| Formula | Case | Functional | Remark | Highest harmonic frequency of the guest (host atoms fixed) [cm^-1] | Rigid-host harmonic frequency ω of guest mode 2 (in descending order of frequency) [cm^-1] | Guest harm. vib. freq. (3rd highest, glass fixed) [cm^-1] | 4th highest harmonic frequency of the guest (host atoms fixed) [cm^-1] | 5th highest harmonic frequency of the guest (host atoms fixed) [cm^-1] | 6th highest harmonic frequency of the guest (host atoms fixed) [cm^-1] |
|---|---|---|---|---|---|---|---|---|---|
| glassy GeS2 | one CH4 molecule, site of lowest insertion energy in one supercell, nearest atom of the unperturbed glass 3.77 Å from its center, tightest contact H–S 3.24 Å, thermal motion neglected | r2SCAN+rVV10 | a learned potential made the glass | 3120 | 3120 | 3110 | 3000 | 1530 | 1530 |